Formula	Symmetry	Case	Functional	Remark	Result
gas-phase reaction Ru(EtCp)2 + HF → Ru(EtCp)F + EtCpH	-	-	r²SCAN-D4//PBE0-D3(BJ)	not checked against measurements	reaction enthalpy at 298 K 229.4 kJ/mol
gaseous RuOCl4⁻	-	doublet, anion of: tetrachlorooxoruthenium	ωB97X-D3(BJ)	-	zero-point energy 0.233 eV; lowest harmonic wavenumber 78 cm-1; highest harmonic wavenumber 1076 cm-1
amorphous InGaZnO4 with 6.9 OH per nm²	-	surface Zn atom (bonded to 4 O; 1.9 Å below the adsorbate-free surface's top heavy atom) beside reacted SiCl4 (split into Cl3Si (on O) and Cl (on Ga)), coverage 0.86 per nm²	r²SCAN ΔSCF on r²SCAN+rVV10 geometries	its lab check passed, but had no case like this; one small patch, and a learned potential made the glass; the surface is metastable, as it has a lower form; other products may be lower	core-level Zn 2p3/2 binding-energy shift (relative to the substrate's own line) 0.30 eV; initial-state part of the Zn 2p3/2 shift (relative to the substrate's own line) 0.09 eV; final-state (screening) part of the Zn 2p3/2 shift (relative to the substrate's own line) 0.21 eV
fluorine segregated at the Cu(111)∥Ru(0001) coincidence interface	-	one solute atom per 0.72 nm², matched at 13:12 surface cells, rotated by 16.1°, Ru strained by -2.7% and -2.7%	RPBE	not checked against measurements; an idealized interface, with no sites tried inside the Ru	segregation energy from a substitutional site in bulk Cu (negative if bound) (most stable site) -0.41 eV
reaction AlH* → Al* + H* on Al-terminated θ-CuAl2(001)	-	-	harmonic transition-state theory on r²SCAN+rVV10//rev-vdW-DF2	the same calculation in rev-vdW-DF2 missed its lab check on barriers	log10 of the forward rate constant in s⁻¹ (200 °C) 7.8; log10 of the forward rate constant in s⁻¹ (300 °C) 8.8; log10 of the forward rate constant in s⁻¹ (400 °C) 9.5; log10 of the backward rate constant in s⁻¹ (300 °C, per site at unit coverages) 9.3
the reaction CHOH* → COH* + H* on Co/Si-terminated CoSi(100)	-	-	rev-vdW-DF2	-	C-H distance in the transition state (breaking bond) 1.53 Å; magnitude of the transition state's imaginary frequency (rigid slab) 603 cm-1; net Bader charge on the adsorbate in the transition state -0.78 e; zero-point correction to the forward barrier -0.12 eV
monoclinic HfO2	-	hafnium monovacancy (V_Hf), charge -4, no free-carrier scattering, 1e20 defects/cm³, averaged over directions	PBEsol (partly with r²SCAN force constants) + T-matrix and Boltzmann transport	the same calculation in r2SCAN missed its lab check on dopants that give free carriers; the defect's scattering is probably a little low; the change in the bonds probably reaches beyond the atoms calculated; the host's anharmonic force constants fit less well than usual; a lower structure may have been missed; this charge state may not be the stable one	lattice thermal conductivity at 200 K 10.9 W/(m K); lattice thermal conductivity at 400 K 6.66 W/(m K); lattice thermal conductivity at 600 K 4.98 W/(m K)
H-passivated Ge(100)-2×1 surface with H–Ge–Ge–H dimers	-	ordered monolayer of the alkyne C10H18 (Ge-H* + R-C≡CH → Ge-CH=CHR*, R = octyl), 3.13 molecules per nm², 1 per cell	optB88-vdW on rev-vdW-DF2 geometries	not checked against measurements	reaction energy per molecule (from the uncoated surface and the gas, negative if favourable) -2.76 eV
CH2NH adsorbed on W(110)	-	-	rev-vdW-DF2	-	zero-point energy change on adsorption 0.02 eV; net Bader charge on the adsorbate -0.91 e; work function change on adsorption (one adsorbate per 1.14 nm²) -0.53 eV; highest harmonic wavenumber of the adsorbate 3355 cm-1
amorphous Al2O3 with 7.2 OH per nm²	-	C atom (in C3H9Si; bonded to 3 H and Si; one of 3 alike) of the adsorbed product of the step O-H* + SiMe3(NMe2) → O-SiMe3* + HNMe2, coverage 0.90 per nm²	r²SCAN+rVV10	one small patch, and a learned potential made the glass; the surface is metastable, as it has a lower form; the product may have lower forms	bond length C-H 1.09 Å; bond length C-Si 1.88 Å; height above the adsorbate-free surface's top heavy atom 0.8 Å
MoSi2 (C11b structure) with Si replaced by Mo at the (112)[1-10] STGB	-	1.22 solute atoms per nm²	RPBE	not checked against measurements	segregation energy from the same sort of site in bulk MoSi2 (negative if bound) (most stable site) -2.56 eV
a-Si3N4 surface bearing 4.3 NH2 groups and 4.3 NH groups per nm²	-	reaction N-H* + SiH3Cl → N-SiH3* + HCl, 1.16 nm² cell	ωB97M-V//r²SCAN+rVV10	r2SCAN+rVV10 missed its lab check on barriers; its edge-sharing tetrahedra may be unusually reactive; one patch of a glass that a learned potential made; the slab has a lower form	activation barrier (from the adsorbed state) 0.70 eV; transition-state energy (relative to the separated reactants) -0.19 eV
(Zn, Ti)-codoped w-GaN with Zn on 16.7% and Ti on 16.7% of cation sites	-	stress-free, one quasi-random Ga32Zn8Ti8N48 cell, single domain	PBEsol	not checked against measurements	elastic constant C11 298 GPa; elastic constant C12 132 GPa; elastic constant C13 110 GPa; elastic constant C33 304 GPa; elastic constant C44 74 GPa
Si44N62H26 supercell representing amorphous SiN:H with 20 at% H	-	reaction Si-N + NH3 → Si-NH2 + H-N of one molecule with one Si-N bond, at one 1.79 Å bond picked for a low transition state and for a low product, with the attacked Si bonded to 1 H and 3 N, and the leaving N to 1 H and 2 Si at angles of 109° and 136° to the bond	PBE0-D3(BJ) on r²SCAN+rVV10 geometries	the same calculation in r2SCAN+rVV10 missed its lab check on reaction energies; the glass is a bond-switching model; includes a lasting rearrangement of the glass	reaction energy (from the free gas and the empty glass, negative if favourable) -1.16 eV
SiCl3OC(CH3)(CHC(CH3)(O)) adsorbed on Ru/Si-terminated CsCl-type RuSi(110)	-	-	rev-vdW-DF2	this method missed its lab check on binding energies; a lower, chelated state may have been missed	harmonic free energy of adsorption at 10 Pa (200 °C) 0.35 eV; harmonic free energy of adsorption at 10 Pa (300 °C) 0.67 eV; harmonic free energy of adsorption at 10 Pa (400 °C) 0.99 eV
perovskite BaTiO3 with 1 Zr for Ti in 8 formula units	-	stress-free, space group R3m, pseudocubic axes a ≤ b ≤ c	PBEsol	the same calculation in r2SCAN+rVV10 missed its lab check; the cell is polar, so this may be a frozen ferroelectric's response	soft-mode frequency along a 152 cm-1; soft-mode frequency along b 152 cm-1; soft-mode frequency along c 152 cm-1; soft-mode share of the ionic permittivity along a 0.13; soft-mode share of the ionic permittivity along b 0.13; soft-mode share of the ionic permittivity along c 0.13
glassy Ga2O3	-	Ga atom (bonded to 4 O; 2.25 Å from the defect) at an O vacancy holding two H (charge +2; as one H on metal and a hydroxyl; the missing O was bonded to 3 Ga; nearest metals Ga at 1.8 Å, Ga at 1.9 Å, Ga at 2.2 Å, Ga at 2.8 Å and Ga at 2.9 Å)	r2SCAN	not checked against measurements; a learned potential made the glass; without the cell's charged background, about 0.2 eV higher per unit of positive charge; with the core hole its sign may differ	initial-state Ga 1s binding-energy shift (relative to its element's mean in the defect-free film) 0.35 eV; initial-state Ga 1s binding-energy shift (relative to the same atom without the defect) 0.23 eV
O vacancy in the vicinity of the a-In2O3/a-HfO2 interface	-	1.6 Å into the amorphous In2O3 from interface 2, total charge +1, reaction: H in the O vacancy → the vacancy + H on a nearby anion	HISS + transition-state theory with a kT/h prefactor	one path at one site in one model; an end point may not be fully relaxed; not checked against measurements	log10 of the zero-point-corrected forward rate per second (at 125 °C) 0.9; log10 of the zero-point-corrected forward rate per second (at 400 °C) 6.0
the gas-phase dissociation TiBr⁻ → Ti + Br⁻	-	-	ωB97M-V//ωB97X-D3(BJ)	not checked against measurements; a ground state's spin is unsure	dissociation energy at 0 K 1.61 eV
2-atom rhodium nucleus on the clean distorted cubic TaN(100) surface	-	lowest form found, unreacted with the surface	PBEsol	the same calculation in r2SCAN+rVV10 missed its lab check; a soft, vacancy-free slab, unlike the real crystal	binding energy per atom against isolated adatoms (positive if bound) 0.20 eV; energy to detach one atom as an isolated adatom 0.40 eV; energy per atom relative to the bulk metal 1.24 eV; binding energy per atom against free atoms (positive if bound) 5.44 eV
amorphous Si2N2O (1.7 NH2/nm², 3.4 OH/nm², 3.4 NH/nm²)	-	reaction N-H* + MoF6 → N-MoF5* + HF, 1.18 nm² cell	r²SCAN+rVV10	not checked against measurements; its edge-sharing tetrahedra may be unusually reactive; one patch of a glass that a learned potential made; other bonds change too; the slab has a lower form	reaction energy (from the separated reactants to the separated products) 0.04 eV
an isolated pair of neutral C and Hf atoms	-	lowest electronic state found, head-on collision, by centre-of-mass energy	scalar-relativistic MP2	not checked against measurements	distance of closest approach (at 300 eV) 0.634 Å; distance of closest approach (at 1000 eV) 0.4348 Å; distance of closest approach (at 3000 eV) 0.2884 Å
AlB2-type TaB2	P6/mmm	-	RPBE	not checked against measurements	Fermi surface area summed over both spins 52.1 Å⁻²; mean Fermi velocity 9.54 ×10⁵ m/s; density of states at the Fermi level 0.336 states/(eV atom)
Ga_Ge point defect in unsupported puckered 2D GeSe	-	-	rev-vdW-DF2	-	most stable charge with Fermi level in mid gap -1 e
(0001) surface of α-quartz (SiO2) with 9.7 geminal silanol groups per nm²	-	F atom (in CF2; bonded to C; one of 2 alike) of reacted CF2 (turned into CHF2O (with OH from the slab, on Si)), coverage 0.70 per nm²	PBEsol ΔSCF on r²SCAN+rVV10 geometries	not checked against measurements; other products may be lower	core-level F 1s binding-energy shift (relative to F bonded to C in gaseous CF2) -3.16 eV
amorphous phase of In-Ga-Zn-O with 2:1:2 cation stoichiometry	-	Ga atom (neighbours O at 1.84, 1.87 and 1.88 Å; nearest metal In at 3.03 Å; 1.68 Å from the defect) with the most spin in its sphere at an O vacancy (charge +1; the missing O was bonded to 2 Ga and 1 Zn; nearest metals Ga at 1.7 Å, Zn at 2.0 Å, Ga at 2.3 Å, Zn at 3.0 Å and In at 3.1 Å)	r2SCAN	a learned potential made the glass; it may ionize in a larger cell; this form is never the stable one in HSE06	net s spin on the atom (in its PAW sphere) 0.105 electrons; net p spin on the atom (in its PAW sphere) 0.093 electrons; net d spin on the atom (in its PAW sphere) 0.006 electrons
bare Mo(110) surface	-	reaction GaMe3 → GaMe2* + Me* (GaMe3 = trimethylgallium) at a full inhibitor layer of aniline (bound by aniline → C6H6N* + ½ H2; 2.6 per nm²), 1.54 nm² cell	rev-vdW-DF2//r²SCAN+rVV10	not checked against measurements; an unconfirmed saddle; its electronic state is in doubt; the inhibitors move aside, over an unknown barrier	transition-state energy (relative to the separated reactants) 1.55 eV; activation barrier (from the adsorbed state) 2.15 eV
SiC	F-43m	C_Si at the (110) APB, after sliding sideways from the ideal structure, charge 0	HSE06 on r²SCAN geometries	not checked against measurements; the reference site may not be converged	segregation energy (on the site nearest the fault plane, negative if bound) -1.705 eV
the reaction RhH(PF3)2* → RhH(PF3)* + PF3* on Rh(111)	-	-	harmonic transition-state theory on r²SCAN+rVV10//rev-vdW-DF2	the same calculation in rev-vdW-DF2 missed its lab check on barriers; a bond is so stretched that an adsorbate may be little more than its pieces; a ligand is bound by another atom than usual; the slab's lower magnetic state isn't used	log10 of the forward rate constant in s⁻¹ (200 °C) 11.4; log10 of the forward rate constant in s⁻¹ (300 °C) 11.7; log10 of the forward rate constant in s⁻¹ (400 °C) 11.8
gas-phase reaction Si(nBu)(OMe)3 → Si(OMe)3 + nBu	-	-	r²SCAN-D4//PBE0-D3(BJ)	-	bond dissociation enthalpy at 298 K 355.4 kJ/mol
gas-phase reaction BH2OH → BHO + H2	-	-	transition-state theory on PBE0-D3(BJ) with Lindemann falloff	the same calculation in ωB97M-V missed its lab check on main-group rates	log10 of the rate constant in s⁻¹ (300 °C, in 100 Pa of N2) -9.0
amorphous ternary oxide containing gallium and zinc in a mole ratio of 1 to 5	-	Ga atom (neighbours O at 1.80, 1.83 and 1.84 Å; nearest metal Zn at 2.88 Å; 1.89 Å from the defect) at an O vacancy (charge +1; the missing O was bonded to 2 Ga and 1 Zn; nearest metals Ga at 1.6 Å, Ga at 1.9 Å, Zn at 2.2 Å, Zn at 3.0 Å and Zn at 3.4 Å)	HSE06 on r²SCAN geometries	a learned potential made the glass; the structure isn't a minimum in HSE06; this form is never the stable one in HSE06	net s spin on the atom (in its PAW sphere) 0.015 electrons; net p spin on the atom (in its PAW sphere) 0.041 electrons; net d spin on the atom (in its PAW sphere) 0.014 electrons